DFT results

Pb2Bi2O5 (space group P21/c); DFT-PBE; heat of formation -1.1 eV/atom